formula & case & functional & remark & infrared intensity (per cell, field normal to the surface) [km/mol] \\
\hline
clean Si$_{0.25}$Ge$_{0.75}$(001)(2×1) & band of the umbrella of CH3 bonded to Si (one mode per cell) at the reacting site after the step SiH3CH3(g) → SiH2CH3* + H* (at the two atoms of one dimer (bare Si and bare Si)), lateral cell size 2.5 nm² & rev-vdW-DF2 & not checked against measurements; the product may have lower forms & 0.1 \\
α-cristobalite SiO$_2$(101) with a single-silanol density of 4.9 nm⁻² & band of the bend of OH bonded to Hf and Si (one mode per cell) at the reacting site after the step O-Hf(OMe)3* + H2O → O-Hf(OH)(OMe)2* + MeOH (earlier: Hf(OMe)4 monomer binds at O-H and loses OMe as MeOH), lateral cell size 1.6 nm² & r²SCAN+rVV10 & not checked against measurements; the product may have lower forms & 20 \\
hydroxylated α-Al2O3(0001), with 15.3 bridging OH per nm² & band of the O-H stretch of weakly hydrogen-bonded OH bonded to two Al (the higher in wavenumber of 2 such; one mode per cell) at the reacting site after the step O-SiMe3* + Al2Me6 → O-Al2Me5* + SiMe4 (earlier: SiMe3(NMe2) binds at O-H and loses NMe2 as HNMe2), 1.4 nm² cell & DFT (PBEsol) & not checked against measurements; the product may have lower forms & 26 \\
clean Mo(110) & band of the scissor of NH2 bonded to two Mo (one mode per cell) at the reacting site before the step NH2* → NH* + H* (earlier: NH2 is adsorbed alone), lateral cell size 1.1 nm² & DFT (PBEsol) & not checked against measurements & 35 \\